Computed values

ωB97X-D3(BJ) run on the gas-phase ligand exchange Ti(CH3)2Cp2 + AlCl3 → Ti(CH3)Cp2Cl + Al(CH3)Cl2 finished: first reactant's reacting Ti–C bond length = 2.14 angstrom, MBO of the reacting Ti–C bond in reactant 1 = 1.11, net charge on the Ti atom in reactant 1 by Hirshfeld partitioning = 0.34 e, length of the reacting Al–Cl bond in the second reactant = 2.07 angstrom, MBO of the reacting Al–Cl bond in reactant 2 = 1.27, Hirshfeld charge at the Al center of the second reactant = 0.54 e
r²SCAN run on RuAl (Pm-3m), interstitial C paired with Ti substituting for Al, isostructural with CsCl, 108 atomic sites per supercell finished: d(Ti–C) in the lowest-energy structure found = 3.39 angstrom
ωB97X-D3(BJ) run on transition state of the gas-phase protolysis Ti(CH3)2Cp2 + N2H4 → Ti(NH2NH)(CH3)2Cp + CpH, on the singlet potential energy surface finished: d(Ti–C) of the breaking bond = 3.81 angstrom, Ti–C Mayer BO (bond being broken) = 0.12, d(H–N) of the breaking bond = 1.30 angstrom, H–N Mayer BO (bond being broken) = 0.38, r(Ti–N) for the bond being formed = 2.02 angstrom, Ti–N Mayer bond order (forming bond) = 1.17
ωB97X-D3(BJ) run on ligand-exchange pathway from Ti(CH3)2F2 + Al(CH3)3 to Ti(CH3)3F + Al(CH3)2F in the gas phase finished: Ti-C distance (new bond, first product) = 2.05 angstrom, MBO(Ti–C) for the new bond in the first product = 1.10, q_Hirshfeld(Ti) in product 1 = 0.61 e, Al-F bond length in the second product (bond formed by the reaction) = 1.67 angstrom, Mayer's bond order for the new aluminum-fluorine bond in the second-listed product = 1.06, q_Hirshfeld(Al) in product 2 = 0.65 e
ωB97X-D3(BJ) run on reactant adduct in the vapor-phase protolysis step Ti(CH3)Cl3 + H2O2 → Ti(OOH)Cl3 + CH4, multiplicity: singlet finished: Ti-C internuclear distance for the bond broken in going from reactants to products = 2.03 angstrom, titanium-carbon bond order from Mayer analysis for the bond that the reaction breaks = 1.20, H-O internuclear distance for the bond broken in going from reactants to products = 0.98 angstrom, hydrogen-oxygen bond order from Mayer analysis for the bond that the reaction breaks = 0.93, d(Ti–O) for the bond formed by the reaction = 2.30 angstrom, Ti-O MBO (bond formed on reaction) = 0.32